Computed values

According to PBE+D2, L12 Ni3Ge (cell parameters taken from Ni3Mn) (remark: doubtful) has a near-Fermi-level density of states (DOS, window half-width ≈ 0.2 eV) of 0.464 states/eV per atom.

According to DFT-PBEsol, GaAlNAs (#25) (remark: doubtful) has a near-Fermi-level density of states (DOS, window half-width ≈ 0.2 eV) of 0.160 states/eV per atom.

At the r²SCAN+D4 level, CuInO2 (P4mm) (at 8 GPa) shows a near-Fermi-level density of states (DOS, window half-width ≈ 0.2 eV) of 0.259 states/eV per atom.

According to DFT-PBE, BaCaCu2O4 (#38) (at a pressure of 8 GPa) has a near-Fermi-level density of states (DOS, window half-width ≈ 0.2 eV) of 0.189 states/eV per atom.

According to LDA (VWN), MnFe2Pd (#47) (cell parameters taken from MnFe2Ni) has a near-Fermi-level density of states (DOS, window half-width ≈ 0.2 eV) of 1.686 states/eV per atom, a Fermi-surface average of v_F of 2.462 10⁵ m/s and a highest spin moment of any atom of 0.000 Bohr magnetons.

At the DFT (LDA) level, SnMoSe4 (P-6m2) shows a near-Fermi-level density of states (DOS, window half-width ≈ 0.2 eV) of 0.301 states/eV per atom.

According to DFT (LDA), ZrMoN2 (#187) (+1% [1-100] uniaxial strain) has a near-Fermi-level density of states (DOS, window half-width ≈ 0.2 eV) of 0.541 states/eV per atom, a Fermi-surface average of v_F of 2.799 10⁵ m/s, a total energy per atom referenced to zero strain of 1.244 meV/atom and a σ_uniaxial (tensile > 0) of 3.591 GPa.

According to PBE+rVV10L, RuCuGa4 (#47) (+1.5% equibiaxial strain in (001), other strain components zero) has a near-Fermi-level density of states (DOS, window half-width ≈ 0.2 eV) of 0.366 states/eV per atom.

At the DFT-PBE level, Sn3Ge3Si4 (#44) ((001) plane strained biaxially by +0.75%) shows a near-Fermi-level density of states (DOS, window half-width ≈ 0.2 eV) of 0.081 states/eV per atom, a total energy per atom referenced to zero strain of 0.823 meV/atom and a ⟨σ_∥⟩ (tension positive) of 0.764 GPa.

At the DFT-r2SCAN level, Al2CuSn (P4mm) shows a near-Fermi-level density of states (DOS, window half-width ≈ 0.2 eV) of 0.300 states/eV per atom.

According to revTPSS, HfTiSi2 (Pmc21) (-1% uniaxial strain along [010]) has a near-Fermi-level density of states (DOS, window half-width ≈ 0.2 eV) of 0.256 states/eV per atom.

According to DFT (LDA), Ti2N (#166) has a near-Fermi-level density of states (DOS, window half-width ≈ 0.2 eV) of 0.836 states/eV per atom and a Fermi-surface average of v_F of 2.914 10⁵ m/s.

According to DFT-PBEsol, Fe2Sb (#129) has a near-Fermi-level density of states (DOS, window half-width ≈ 0.2 eV) of 0.935 states/eV per atom, a DOS spin polarization near E_F of -31.90 % and a highest spin moment of any atom of 2.358 Bohr magnetons.

At the revPBE level, Co3Pt3Ni2 (#160) shows a near-Fermi-level density of states (DOS, window half-width ≈ 0.2 eV) of 1.215 states/eV per atom, a DOS spin polarization near E_F of -67.99 % and a highest spin moment of any atom of 1.952 Bohr magnetons.

At the DFT (LDA) level, Au2Bi2PNCl2 (R3m) (at 1.5 GPa) shows a near-Fermi-level density of states (DOS, window half-width ≈ 0.2 eV) of 0.322 states/eV per atom.

According to DFT-r2SCAN, Hg2SSe (#38) has a near-Fermi-level density of states (DOS, window half-width ≈ 0.2 eV) of 0.318 states/eV per atom and a Fermi-surface average of v_F of 6.244 10⁵ m/s.

At the MS2 level, AuCdSb (F-43m) shows a near-Fermi-level density of states (DOS, window half-width ≈ 0.2 eV) of 0.266 states/eV per atom and a Fermi-surface average of v_F of 9.170 10⁵ m/s.

According to DFT-r2SCAN, A15 Ta3Ge has a near-Fermi-level density of states (DOS, window half-width ≈ 0.2 eV) of 1.003 states/eV per atom.

At the DFT (LDA) level, Hf2RuNi (#123) shows a near-Fermi-level density of states (DOS, window half-width ≈ 0.2 eV) of 0.693 states/eV per atom and a Fermi-surface average of v_F of 4.086 10⁵ m/s.

According to DFT-PBE, WC-type TaN (+3% equibiaxial strain in (0001), other strain components zero) has a near-Fermi-level density of states (DOS, window half-width ≈ 0.2 eV) of 0.039 states/eV per atom, a total energy per atom referenced to zero strain of 47.25 meV/atom and a ⟨σ_∥⟩ (tension positive) of 21.64 GPa.

At the r²SCAN+rVV10 level, TaPtS4 (#10) shows a near-Fermi-level density of states (DOS, window half-width ≈ 0.2 eV) of 0.549 states/eV per atom.

According to DFT-PBE, K2WCl6 (#225) has a near-Fermi-level density of states (DOS, window half-width ≈ 0.2 eV) of 0.942 states/eV per atom.

According to DFT (LDA), B1 InN (+1.5% [001] uniaxial strain) (remark: doubtful: the result may owe much to the strain of another method's geometry) has a near-Fermi-level density of states (DOS, window half-width ≈ 0.2 eV) of 0.044 states/eV per atom.

According to DFT-PBEsol, AlGa (#62) (remark: doubtful) has a near-Fermi-level density of states (DOS, window half-width ≈ 0.2 eV) of 0.339 states/eV per atom.

According to LAK, Pd3Cu3Sb2 (#166) (at a pressure of 4 GPa) has a near-Fermi-level density of states (DOS, window half-width ≈ 0.2 eV) of 0.367 states/eV per atom.

At the DFT-PBEsol level, rock-salt LaSe (#225) shows a near-Fermi-level density of states (DOS, window half-width ≈ 0.2 eV) of 0.586 states/eV per atom, a Fermi-surface average of v_F of 6.991 10⁵ m/s, a G_H of 35.05 GPa, a polycrystalline Young's modulus (Hill) of 91.47 GPa, an elastic constant C11 of 197.3 GPa and an elastic constant C12 of 18.44 GPa.

According to DFT-PBE, Hf2S (#194) ((0001) plane strained biaxially by -1.6%) has a near-Fermi-level density of states (DOS, window half-width ≈ 0.2 eV) of 0.455 states/eV per atom, a total energy per atom referenced to zero strain of 7.402 meV/atom and a ⟨σ_∥⟩ (tension positive) of -3.780 GPa.

According to r²SCAN+rVV10, SbZn3 (#221) (cell parameters taken from TiZn3) has a near-Fermi-level density of states (DOS, window half-width ≈ 0.2 eV) of 0.283 states/eV per atom.

At the PBE+D3(BJ) level, Ru2Cl5Br (#38) (+3% equibiaxial strain in (001), other strain components zero) shows a near-Fermi-level density of states (DOS, window half-width ≈ 0.2 eV) of 0.821 states/eV per atom and a ⟨σ_∥⟩ (tension positive) of 1.865 GPa.

According to DFT (LDA), WMo6 (#69) has a near-Fermi-level density of states (DOS, window half-width ≈ 0.2 eV) of 0.574 states/eV per atom.

According to AM05, HfWCo (#69) has a near-Fermi-level density of states (DOS, window half-width ≈ 0.2 eV) of 0.797 states/eV per atom.

At the DFT-PBEsol level, SiGe (P63/mmc) shows a near-Fermi-level density of states (DOS, window half-width ≈ 0.2 eV) of 0.340 states/eV per atom and a Fermi-surface average of v_F of 11.95 10⁵ m/s.